First-principles data

## amorphous InGaZnO4 (cooled at 270 K/ps), O atom (bonded to 2 In and 2 Zn at 2.01 to 2.22 Å), defect-free, quenched sample 8
r²SCAN results
remark: such values missed their lab check; a learned potential made the glass
quadrupole coupling C_Q of ¹⁷O: 1.37 MHz
field-gradient asymmetry η: 0.70

## amorphous multicomponent oxide with In, Ga and Zn cations in a mole ratio of 4:2:3, O atom (bonded to 1 Ga and 2 Zn; 3.68 Å from the defect) at an O vacancy (charge +2; the missing O was bonded to 2 In, 1 Ga and 1 Zn; nearest metals Ga at 2.1 Å, In at 2.4 Å, In at 2.5 Å, Zn at 2.7 Å and In at 3.0 Å)
r²SCAN results
remark: such values missed their lab check; a learned potential made the glass
quadrupole coupling C_Q of ¹⁷O: 4.83 MHz
field-gradient asymmetry η: 0.39

## amorphous In-Ga-Zn oxide (In:Ga:Zn = 5:1:6), O atom (bonded to 2 In and 1 Zn; to 2 In and 2 Zn without the defect; 1.79 Å from the defect) at an O vacancy (charge +2; the missing O was bonded to 2 In and 2 Zn; nearest metals In at 2.5 Å, Zn at 2.6 Å, Zn at 2.6 Å, Zn at 2.6 Å and In at 2.7 Å)
r²SCAN results
remark: such values missed their lab check; a learned potential made the glass
quadrupole coupling C_Q of ¹⁷O: 3.53 MHz
field-gradient asymmetry η: 0.10

## amorphous In-Ga-O with In:Ga = 3:1, O atom (bonded to 3 In at 2.06 to 2.11 Å) (the higher in coupling of 2 such), defect-free, quenched sample 2
HSE06 on r2SCAN geometries results
remark: such values missed their lab check; a learned potential made the glass
quadrupole coupling C_Q of ¹⁷O: 5.85 MHz

## amorphous multicomponent oxide with In, Ga and Zn cations in a mole ratio of 2:1:1, O atom (bonded to 2 In and 1 Ga; 3.08 Å from the defect) at interstitial H (charge -1; as H on metal; nearest metals In at 1.9 Å, In at 2.0 Å, Ga at 3.2 Å, Ga at 3.3 Å and In at 3.3 Å)
r²SCAN results
remark: such values missed their lab check; a learned potential made the glass; usually not the lowest form at this charge
quadrupole coupling C_Q of ¹⁷O: 5.80 MHz
field-gradient asymmetry η: 0.28

## amorphous In-Ga-Zn oxide (In:Ga:Zn = 1:1:4), O atom (bonded to 1 Ga and 3 Zn; 3.31 Å from the defect) at an O vacancy holding one H (charge -1; as H on metal; the missing O was bonded to 1 In, 1 Ga and 2 Zn; nearest metals Zn at 1.6 Å, In at 1.6 Å, Zn at 2.1 Å, Zn at 2.4 Å and Ga at 2.9 Å)
LAK on r2SCAN geometries results
remark: such values missed their lab check; a learned potential made the glass; it may ionize in a larger cell; metals trap two of the electrons, and in HSE06 such forms are almost never as stable as charge +1; the sign means little, as η is near 1
quadrupole coupling C_Q of ¹⁷O: -2.21 MHz

## amorphous In-Ga-Zn oxide (In:Ga:Zn = 3:1:1), O atom (bonded to 2 In and 1 Ga at 1.81 to 2.14 Å), defect-free, quenched sample 3
HSE06 on r2SCAN geometries results
remark: such values missed their lab check; a learned potential made the glass
quadrupole coupling C_Q of ¹⁷O: 5.24 MHz

## amorphous In-Zn-O with In:Zn = 1:1, O atom (bonded to 2 In and 1 Zn; 3.37 Å from the defect) at an O vacancy holding one H (charge -1; as H on metal; the missing O was bonded to 3 In and 1 Zn; nearest metals In at 1.7 Å, In at 2.3 Å, In at 2.5 Å, In at 2.5 Å and Zn at 3.5 Å)
LAK on r2SCAN geometries results
remark: such values missed their lab check; a learned potential made the glass; it may ionize in a larger cell; metals trap two of the electrons, and in HSE06 such forms are almost never as stable as charge +1
quadrupole coupling C_Q of ¹⁷O: 3.71 MHz